Formula, Symmetry, Functional, Remark, Result
Al3 Ga1 Ge1 Sb2 Te1, "Cm, No. 8", WC, -, calculated band gap 0.59 eV
Mo5 Ti3, "P-4m2, No. 115", PET-OMAD-S (machine-learned potential), without LO-TO splitting, top optical phonon 295 cm-1